First-principles data

[PBEsol (partly with r²SCAN force constants) + T-matrix and Boltzmann transport] zinc-blende indium arsenide (F-43m), Si interstitial, charge +2, no free-carrier scattering (remark: the same calculation in r2SCAN missed its lab check on dopants that give free carriers; the defect's scattering is probably a little low; the host's gap nearly or wholly closes in this functional): 300 K lattice thermal conductivity at a defect density of 1E17 cm-3 = 20.8 W/m-K, κL at 300 K with 1 × 10¹⁸ defects/cm³ = 20.6 W/m-K, 300 K lattice thermal conductivity at a defect density of 1E19 cm-3 = 19.2 W/m-K, κ_latt(300 K) at a defect concentration of 1×10²⁰ cm⁻³ = 13.7 W/m-K, lattice thermal conductivity at 300 K for a defect concentration of 1 × 10²¹ cm⁻³ = 7.19 W/m-K
[transition-state theory on rev-vdW-DF2//r²SCAN+rVV10] a-TiO2 with an OH site density of 4.1 sites/nm², reaction O-H* + MoO2Cl2 → O-MoO2Cl* + HCl at a full inhibitor layer of aniline (bound by aniline + OH* → C6H6N* + H2O; 2.7 per nm²), 1.46 nm² cell, gas at 10 Pa (remark: not checked against measurements; one patch of a glass that a learned potential made; with estimated vibrations): Arrhenius Ea of the reaction from the adsorbed state at 400 °C = 0.44 eV, log10[k(400 °C)/s⁻¹] for the adsorbed precursor state reacting = 9.9, log10 of the rate constant of the reverse reaction in s⁻¹ at 400 °C = 12.4, Arrhenius activation energy for product desorption into the gas phase at 400 °C = 0.37 eV, common logarithm of k_des in s⁻¹ for the volatile product at 400 °C = 12.3, log10 of the reaction probability at 400 °C = -0.1
[r²SCAN ΔSCF] bixbyite In2O3 (Ia-3), N on O's site next to W on In's site, charge +2, on the In site with 6 O at 2.13 to 2.23 Å, atom: W with 1 N at 1.80 Å and 5 O at 1.91 to 2.30 Å, part of the defect (remark: such values missed their lab check, which had only other elements): W 4f binding energy minus that of tungsten substituting for indium in charge state +3 = -1.20 eV, W 4f initial-state CLS vs. W_In (q = +3) = -1.23 eV, final-state relaxation contribution to the W 4f BE shift (reference: W on the In sublattice at charge +3) = 0.03 eV
[ωB97X-D3(BJ)] gaseous IrCl3(OH)⁺, singlet, cation of: trichloro(hydroxo)iridium: shortest center-to-ligand Ir-Cl distance = 2.135 Å, longest center-to-ligand Ir–Cl distance = 2.200 Å, r(Ir-O) = 1.805 Å, minimum Cl-Ir-Cl angle = 97 °, largest ∠Cl–Ir–Cl = 118 °, θ_min(Cl–Ir–O) = 94 °
[optB88-vdW//rev-vdW-DF2] reaction Al(C2H5)3* → Al(C2H5)2* + C2H5* on Al/Ni-terminated NiAl(110) precovered with 6.4 Cl per nm², 0.94 nm² cell (remark: the same calculation in rev-vdW-DF2 missed its lab check on clean surfaces' barriers; the layer rearranges into a higher form than its reference, and a lower one may exist; it may split as it lands; the search may have missed a lower arrangement of the layer): transition-state energy relative to the adsorbed reactant = 0.23 eV
[transition-state theory on r²SCAN+rVV10] native copper oxide modeled as Cu2O(100) with 5.6 bridging OH nm⁻², trimethylaluminium adsorbed, 1.43 nm² cell (remark: not checked against measurements): activation energy for molecular desorption from the Arrhenius equation at 250 °C = 1.34 eV, lg(A/s⁻¹) for desorption of the undissociated molecule, T = 250 °C = 17.9, log10 k_des (k_des in s⁻¹) for desorption of the intact molecule at 150 °C = 1.9, log10 k_des (k_des in s⁻¹) for desorption of the intact molecule at 250 °C = 5.0, log10 k_des (k_des in s⁻¹) for desorption of the intact molecule at 350 °C = 7.1, log10 k_des (k_des in s⁻¹) for desorption of the intact molecule at 450 °C = 8.5
[RPBE//rev-vdW-DF2] Si adatom on Rh(111) (remark: the same calculation in rev-vdW-DF2 missed its lab check): formation energy w.r.t. SiH4(g) + H2(g) = -1.06 eV
[HSE06 hybrid DFT] C-type yttrium oxide, vacancy–vacancy defect pair (v_O–v_O), charge -1, spin 1/2, about C2 symmetry, nucleus: O with 4 Y at 2.22 to 2.32 Å, 4.58 Å from the atom with the most spin, mean of 2 alike: ¹⁷O A-tensor eigenvalue of smallest magnitude = -3.58 MHz, ¹⁷O A-tensor eigenvalue of intermediate magnitude = -4.01 MHz, largest-magnitude principal value of the ¹⁷O hyperfine tensor = -6.28 MHz, core contribution to the ¹⁷O Fermi contact term = 0.59 MHz
[optB88-vdW//r²SCAN+rVV10] clean (001) surface of C54-TiSi2, HfCl4 adsorbed on a full inhibitor layer of 3-hexyne (bound by hexyne → C6H9* + H*; 2.6 per nm²), less one molecule per cell,, 1.57 nm² cell (remark: not checked against measurements; the slab has a lower form): energy of molecular adsorption, with negative values meaning bound = -3.13 eV
[HSE06 hybrid DFT] hexagonal lanthanum oxide (P-3m1), Mo dopant on a La site, with the pure elements as reservoirs (remark: a hybrid suits this metal reservoir poorly; not checked against measurements): ΔEf(q = -1) with the Fermi energy at the VBM = 10.06 eV, ΔEf(q = -2) with the Fermi energy at the VBM = 14.38 eV
[r²SCAN+rVV10] clean Si(001)-2×1 at an in-plane strain of +3.0%, reaction Si2H6(g) → Si2H5* + H* (dissociative adsorption) at the two atoms of one dimer (bare Si and bare Si), 2.51 nm² cell: new Si-Si bond length in the product = 2.34 Å, new H-Si bond length in the product = 1.49 Å
[RPBE//r²SCAN+rVV10] α-cristobalite SiO2(101) with 4.9 single silanols per nm², reaction O-SiH(NMe2)2* → O-SiH2(NMe2)* + MeN=CH2 (β-hydride elimination; following O-H* + SiH(NMe2)3 → O-SiH(NMe2)2* + HNMe2; the grafted Si is bonded to one O of the surface), 1.63 nm² cell (remark: not checked against measurements; a lower path may exist): energy barrier = 2.89 eV, Ea,rev (from adsorbed products) = 1.63 eV
[RPBE//rev-vdW-DF2] CHCC(C)CHCHC adsorbed on the Ir(211) surface (remark: the same calculation in rev-vdW-DF2 missed its lab check): formation energy w.r.t. CH4(g) + H2(g) = 9.33 eV
[r²SCAN+rVV10 on rev-vdW-DF2 geometries] clean Cu(100), ordered monolayer of the carboxylic acid C12H24O2 (R-COOH → RCOO* + ½ H2, R = undecyl), 5.26 molecules per nm², 2 per cell (remark: not checked against measurements): SAM formation energy per molecule vs the unfunctionalized surface and gas-phase precursor (negative if exothermic) = -2.07 eV, work function of the unfunctionalized surface = 4.66 eV
[HSE06 ΔSCF on r²SCAN geometries] amorphous In-Ga-Zn oxide (In:Ga:Zn = 1:3:6), Zn atom (with a share of the trapped electrons; neighbours O at 1.93 and 1.98 Å; nearest metal Zn at 2.47 Å; 1.63 Å from the defect) at an O vacancy holding one H (charge -1; as H on metal; the missing O was bonded to 1 Ga and 3 Zn; nearest metals Zn at 1.4 Å, Zn at 1.4 Å, Zn at 1.6 Å, Zn at 3.4 Å and Zn at 3.4 Å) (remark: not checked against measurements; a learned potential made the glass; metals trap two of the electrons, and in HSE06 such forms are almost never as stable as charge +1; without the cell's charged background, about 0.2 eV higher per unit of positive charge): Zn 2p binding energy relative to the average for zinc in the defect-free film = 0.10 eV
[DFT-LDA] anatase-phase TiO2 in which germanium replaces 3 of the titanium atoms in 8 formula units, one quasi-random cell, stress-free, space group P2, the ideal anatase cell's axes a ≤ b (remark: not checked against measurements): unit cell parameter a = 3.710 Å, lattice constant b = 3.710 Å, cell length c = 9.412 Å, formula-unit volume = 32.39 Å3, maximum angular distortion of the unit cell from 90° = 0.2 °
[transition-state theory with Eckart tunneling on r²SCAN-D4//ωB97X-D3(BJ)] homogeneous gas-phase ligand metathesis WCl6 + SiH3N(CH3)2 → W(N(CH3)2)Cl5 + SiH3Cl (remark: not checked against measurements; part of the path wasn't followed, so the barrier may be higher): log10 of the high-pressure-limit rate constant (cm³ molecule⁻¹ s⁻¹) at 100 °C = -31.9, log10 of the high-pressure-limit rate constant (cm³ molecule⁻¹ s⁻¹) at 200 °C = -28.6, log10 of the high-pressure-limit rate constant (cm³ molecule⁻¹ s⁻¹) at 300 °C = -26.4, log10 of the high-pressure-limit rate constant (cm³ molecule⁻¹ s⁻¹) at 400 °C = -24.8
[optB88-vdW//rev-vdW-DF2] reaction 3 AlH3(N(CH3)3)(g) + MoF6(g) → Mo(s) + 3 AlHF2(g) + 3 N(CH3)3(g) + 3 H2(g) (remark: this method missed its lab check, putting depositions too far uphill): reaction energy (electronic) = -4.93 eV, ΔG at 200 °C with each gas at 1 bar = -8.59 eV, ΔG at 300 °C with each gas at 1 bar = -9.30 eV, ΔG at 400 °C with each gas at 1 bar = -10.00 eV
[harmonic transition-state theory on rev-vdW-DF2] bimolecular surface step from Al(N(CH3)2)2* + RuCl4* to Al(N(CH3)2)2Cl* + RuCl3* on RuAl(100) terminated by Al atoms (remark: this method missed its lab check on barriers; a bond is so stretched that an adsorbate may be little more than its pieces; close to its periodic image, so may depend on the cell's size): log10 kb (s⁻¹ per site, unit coverages) at 300 °C = 4.8
[HSE06 on r²SCAN+rVV10 geometries] a free-standing (0001) film of 6 cation layers cut from layered hexagonal (P63/mmc) AlN, indexed on a 3.3 × 3.3 × 4.1 Å cell, bare (remark: not checked against measurements; the k-mesh can miss a band edge): energy from the valence band maximum to the vacuum level (average of both surfaces) = 6.02 eV, electron affinity averaged over both surfaces = 1.39 eV, theoretical VBM–CBM gap (counting any surface states) = 4.63 eV
[r2SCAN meta-GGA] an interstitial H2 molecule in amorphous In-Ga-Zn oxide (In:Ga:Zn = 2:1:3), mean over sites beside voids (remark: a learned potential made the glass; not checked against measurements): minimum activation energy for one-step splitting of H2 into one metal-bonded H and one OH group at charge 0 = 0.51 eV, lowest single-hop migration barrier of H2 in charge state 0 = 1.03 eV
[DD-r²SCAN] 3C-silicon carbide (F-43m), missing Si atom, net spin 2 μB at charge 0 and 3 μB at charge -1, in a metastable form at charge 0 (remark: may be a broken-symmetry spin state; such values missed their lab check): FWHM at 0 K of the luminescence from electron capture by a centre of charge 0 = 0.32 eV, luminescence band width at 0 K for capture of a hole by the defect with charge -1 = 0.32 eV
[r²SCAN+rVV10] ZB indium phosphide, Au dopant on an In site: minimum Au–P interatomic distance in charge state 0 = 2.41 Å, Δr(Au) from the lattice site, q = 0 = 0.09 Å, minimum Au–P interatomic distance in charge state -1 = 2.42 Å, Δr(Au) from the lattice site, q = -1 = 0.03 Å, minimum Au–P interatomic distance in charge state -2 = 2.42 Å, Δr(Au) from the lattice site, q = -2 = 0.02 Å
[rev-vdW-DF2] solid C8H24N4O4Si (SMILES CN(C)O[Si](ON(C)C)(ON(C)C)ON(C)C), molecular crystal, space group P21/c, 4 formula units per primitive cell: ρ = 1.229 g/cm^3, lattice constant along the unique axis = 19.067 Å
[ωB97M-V//PBE0-D3(BJ)] gas-phase reaction AlCl2(NEt2) → AlHCl2 + EtN=CHMe (remark: not checked against measurements; the saddle lies below the separated products): single-step barrier height in enthalpy at 298 K = 139.4 kJ/mol, Δ‡G (one step, 298 K, 1 bar) = 142 kJ/mol, Δ‡G (one step, 500 K, 1 bar) = 143 kJ/mol, Δ‡G (one step, 700 K, 1 bar) = 143 kJ/mol
[r²SCAN + harmonic transition-state theory] regular Hf-O bond near the interface of monoclinic HfO2(001) on amorphous SiO2, 0.3 Å into the monoclinic HfO2 from interface 1, total charge 0, reaction: Hf-O + HF → Hf-F + H-O (remark: one path at one site in one model; the bonds that change differ from those named; only H's modes are counted, with one too many at the saddle; no tunnelling; not checked against measurements): hydrogen/deuterium rate ratio of the forward reaction at 125 °C = 2.6, hydrogen/deuterium rate ratio of the forward reaction at 400 °C = 1.6, kinetic isotope effect on the reverse rate constant, kH/kD, at 125 °C = 2.9, kinetic isotope effect on the reverse rate constant, kH/kD, at 400 °C = 1.8
[r²SCAN-D4//ωB97X-D3(BJ)] the gas-phase dissociative electron attachment e⁻ + Si2H6 → Si2H5 + H⁻ (remark: not checked against measurements): reaction threshold energy from thermochemistry at 0 K = 2.91 eV
[rev-vdW-DF2//r²SCAN+rVV10] amorphous Si3N4, surface groups: 4.3 NH2/nm² + 4.3 NH/nm², reaction N-H* + Ru(EtCp)(dmpd) → N-Ru(EtCp)* + Hdmpd (Ru(EtCp)(dmpd) = (2,4-dimethylpentadienyl)(ethylcyclopentadienyl)ruthenium) at a full inhibitor layer of acetic acid (bound by AcOH + NH2* → C2H3O2* + NH3; 4.3 per nm²), 1.16 nm² cell (remark: not checked against measurements; from a constrained structure, not a true saddle; its edge-sharing tetrahedra may be unusually reactive; one patch of a glass that a learned potential made; the slab has a lower form): ETS relative to the separated reactants = 2.22 eV, reaction barrier from the adsorbed state = 3.07 eV, ETS(inhibited) − ETS(uninhibited), each at its best site = 1.81 eV
[rev-vdW-DF2] pseudomorphic Re overlayer on Ir(111) (remark: the same calculation in r2SCAN+rVV10 missed its lab check on wetting): ΔEf (ML 1) per atom vs. unstrained bulk metal, negative for wetting = 0.11 eV, ΔE per atom for adding monolayer 2 from unstrained bulk metal = -0.19 eV, ΔE per atom for adding monolayer 3 from unstrained bulk metal = -0.03 eV, Δγ = (EML/sub − E_sub − N E_bulk)/A = 0.28 J m⁻², cohesive energy per atom of the first monolayer on the substrate, including film–substrate bonding, vs. free atoms (positive = bound) = 7.97 eV, burial energy per atom of the first monolayer, below the substrate's top layer = -0.75 eV
[r2SCAN meta-GGA] amorphous oxide of In and Zn in the atomic ratio 1:1, O atom (bonded to 3 In and 1 Zn; 3.28 Å from the defect) at an O vacancy (charge +2; the missing O was bonded to 3 In and 1 Zn; nearest metals In at 2.1 Å, Zn at 2.5 Å, In at 2.6 Å, In at 2.6 Å and In at 3.5 Å) (remark: not checked against measurements; a learned potential made the glass; includes a lasting rearrangement of the glass; without the cell's charged background, about 0.2 eV higher per unit of positive charge; with the core hole its sign may differ): initial-state chemical shift of the O 1s binding energy from its mean in the defect-free film = 0.12 eV, initial-state oxygen 1s core-electron binding energy minus that of the same atom without the defect = -0.01 eV
[LC-ωPBE-D3(BJ)/SMD//B3LYP-D4] HF-mediated Si–O bond scission in the SiO2 model cluster Si(OSiH3)(OH)2-OSiH3 in water, 2 further explicit waters, etchant at 1 mol/L, associative path (remark: this method missed its lab check): free energy of the pre-reaction complex with respect to the isolated reactants at 25 °C = 24.4 kJ/mol, G(TS1) − ΣG(isolated reactants) at 25 °C (Si–F bond formation and 2 H transfers) = 70.3 kJ/mol, free energy of intermediate 1 (adduct) at 25 °C with respect to the separated reactants = 52.5 kJ/mol, ΔG(IM2) relative to isolated reactants (adduct, T = 25 °C) = 46.7 kJ/mol, Gibbs energy ΔG of the Si–O bond-breaking transition state TS3 at 25 °C referenced to infinitely separated reactants = 51.6 kJ/mol, G_rel of the product complex (25 °C, reference: infinitely separated reactants) = 19.5 kJ/mol
[HISS] monoclinic HfO2 (P21/c), Sr on Hf's site next to interstitial H, net spin 1 μB at charge -2 and 0 μB at charge -3 (remark: one charge is never the lowest (negative U); the pair isn't bound at some charges; the host also self-traps holes; such values missed their lab check): photon energy of vertical emission on hole capture at charge -3, if radiative = 1.56 eV, E_abs for hole photoemission to the valence band from q = -2 (vertical) = 5.76 eV